* amorphous InGaZnO_x (In/Ga/Zn molar ratio 5/1/3), Zn atom (bonded to 4 O; 3.97 Å from the defect) at an O vacancy (charge 0; the missing O was bonded to 4 In; nearest metals In at 1.8 Å, In at 1.9 Å, In at 1.9 Å, In at 3.6 Å and In at 3.7 Å): r2SCAN meta-GGA (remark: such values missed their lab check; a learned potential made the glass) ⁶⁷Zn C_Q 15.3 MHz, ηQ 0.29
* amorphous ternary oxide containing gallium and zinc in a mole ratio of 1 to 1, Zn atom (bonded to 4 O at 1.85 to 2.03 Å), defect-free, melt-quenched sample 7: r2SCAN meta-GGA (remark: such values missed their lab check; a learned potential made the glass) ⁶⁷Zn C_Q -23.6 MHz, ηQ 0.77
* amorphous Ga-Zn oxide (Ga:Zn = 1:2), Zn atom (bonded to 4 O at 1.94 to 2.05 Å), defect-free, quenched sample 5: r2SCAN meta-GGA (remark: such values missed their lab check; a learned potential made the glass) ⁶⁷Zn C_Q 28.8 MHz, ηQ 0.37
* amorphous In-Zn oxide (In:Zn = 2:1), Zn atom (bonded to 5 O at 1.93 to 2.34 Å), defect-free, quenched sample 6: HSE06 on r²SCAN geometries (remark: such values missed their lab check; a learned potential made the glass) ⁶⁷Zn C_Q -20.7 MHz
* amorphous ternary oxide containing indium and zinc in a mole ratio of 1 to 3, Zn atom (bonded to 4 O; 2.41 Å from the defect) at an O vacancy (charge +2; the missing O was bonded to 1 In and 3 Zn; nearest metals Zn at 2.2 Å, Zn at 2.4 Å, Zn at 2.4 Å, In at 2.6 Å and Zn at 3.1 Å): r2SCAN meta-GGA (remark: such values missed their lab check; a learned potential made the glass) ⁶⁷Zn C_Q 46.3 MHz, ηQ 0.44
* amorphous ternary oxide containing gallium and zinc in a mole ratio of 1 to 5, Zn atom (with a share of the trapped electrons; neighbours O at 2.02, 2.03 and 2.24 Å; nearest metal Zn at 2.45 Å; 3.75 Å from the defect) at interstitial H (charge -1; as a hydroxyl; nearest metals Ga at 2.4 Å, Zn at 2.6 Å, Zn at 2.7 Å, Zn at 2.8 Å and Zn at 2.8 Å): r2SCAN meta-GGA (remark: such values missed their lab check; a learned potential made the glass; metals trap two of the electrons, and in HSE06 such forms are almost never as stable as charge +1; includes a lasting rearrangement of the glass) ⁶⁷Zn C_Q 21.4 MHz, ηQ 0.53
* amorphous InGaZnO_x (In/Ga/Zn molar ratio 2/3/1), Zn atom (bonded to 4 O; to 5 O without the defect; 3.92 Å from the defect) at interstitial H (charge -1; as H on metal; nearest metals Ga at 1.9 Å, In at 1.9 Å, Ga at 3.0 Å, Ga at 3.2 Å and Ga at 3.3 Å): LAK on r²SCAN geometries (remark: such values missed their lab check; a learned potential made the glass; usually not the lowest form at this charge) ⁶⁷Zn C_Q -23.6 MHz
* amorphous ternary oxide containing indium and zinc in a mole ratio of 1 to 2, Zn atom (bonded to 4 O and 1 H; to 4 O without the defect; 1.81 Å from the defect) at interstitial H (charge -1; as H on metal; nearest metals Zn at 1.7 Å, Zn at 1.8 Å, In at 2.9 Å, Zn at 3.0 Å and Zn at 3.2 Å): LAK on r²SCAN geometries (remark: such values missed their lab check; a learned potential made the glass; usually not the lowest form at this charge) ⁶⁷Zn C_Q -16.1 MHz
* amorphous ternary oxide containing gallium and zinc in a mole ratio of 5 to 1, Zn atom (bonded to 4 O at 1.91 to 2.07 Å), defect-free, melt-quenched sample 3: r2SCAN meta-GGA (remark: such values missed their lab check; a learned potential made the glass) ⁶⁷Zn C_Q -13.5 MHz, ηQ 0.59
* amorphous InGaZnO_x (In/Ga/Zn molar ratio 3/1/1), Zn atom (bonded to 4 O at 1.96 to 1.98 Å), defect-free, melt-quenched sample 5: r2SCAN meta-GGA (remark: such values missed their lab check; a learned potential made the glass) ⁶⁷Zn C_Q 16.9 MHz, ηQ 0.88
* amorphous In-Ga-Zn oxide (In:Ga:Zn = 5:1:6), Zn atom (bonded to 4 O; 3.23 Å from the defect) at interstitial H (charge -1; as H on metal; nearest metals Zn at 1.6 Å, In at 2.0 Å, Zn at 2.4 Å, Zn at 2.6 Å and Zn at 3.2 Å): r2SCAN meta-GGA (remark: such values missed their lab check; a learned potential made the glass; usually not the lowest form at this charge; includes a lasting rearrangement of the glass) ⁶⁷Zn C_Q 22.3 MHz, ηQ 0.59
* amorphous ternary oxide containing indium and zinc in a mole ratio of 1 to 5, Zn atom (bonded to 4 O; 3.84 Å from the defect) at an O vacancy (charge 0; the missing O was bonded to 4 Zn; nearest metals Zn at 1.7 Å, Zn at 1.7 Å, Zn at 1.8 Å, Zn at 2.4 Å and Zn at 3.2 Å): LAK on r²SCAN geometries (remark: such values missed their lab check; a learned potential made the glass) ⁶⁷Zn C_Q -24.5 MHz
* amorphous In-Ga-Zn oxide (In:Ga:Zn = 3:1:2), Zn atom (neighbours O at 1.95, 1.95 and 2.03 Å; H at 1.66 Å; nearest metal Ga at 2.90 Å; 1.66 Å from the defect) at an O vacancy holding two H (charge 0; as two H on metals; the missing O was bonded to 1 In and 2 Zn; nearest metals Zn at 2.0 Å, In at 2.0 Å, Zn at 2.3 Å, In at 3.2 Å and Ga at 3.5 Å): LAK on r²SCAN geometries (remark: such values missed their lab check; a learned potential made the glass) ⁶⁷Zn C_Q 10.9 MHz, ηQ 0.67
* amorphous InGaZnO_x (In/Ga/Zn molar ratio 1/3/6), Zn atom (bonded to 4 O; 2.19 Å from the defect) at an O vacancy (charge +2; the missing O was bonded to 1 In and 3 Zn; nearest metals Zn at 2.2 Å, Zn at 2.2 Å, Zn at 2.3 Å, In at 2.4 Å and Zn at 3.0 Å): r2SCAN meta-GGA (remark: such values missed their lab check; a learned potential made the glass; includes a lasting rearrangement of the glass) ⁶⁷Zn C_Q 20.6 MHz, ηQ 0.74
* amorphous ternary oxide containing indium and zinc in a mole ratio of 1 to 1, Zn atom (bonded to 6 O; 3.74 Å from the defect) at an O vacancy with one H 2.3 Å away (charge -1; as H on metal; the missing O was bonded to 1 In and 3 Zn; the metals nearest to the vacant site are In at 1.9 Å, Zn at 2.0 Å, Zn at 2.2 Å, Zn at 2.2 Å and In at 3.0 Å): LAK on r²SCAN geometries (remark: such values missed their lab check; a learned potential made the glass; it may ionize in a larger cell; metals trap two of the electrons, and in HSE06 such forms are almost never as stable as charge +1) ⁶⁷Zn C_Q 11.0 MHz
* amorphous InGaZnO_x (In/Ga/Zn molar ratio 1/4/1), Zn atom (bonded to 4 O; 3.73 Å from the defect) at an O vacancy (charge 0; the missing O was bonded to 3 Ga; nearest metals Ga at 1.2 Å, Ga at 1.7 Å, Ga at 3.0 Å, Zn at 3.1 Å and Ga at 3.5 Å): r2SCAN meta-GGA (remark: such values missed their lab check; a learned potential made the glass) ⁶⁷Zn C_Q 19.0 MHz, ηQ 0.69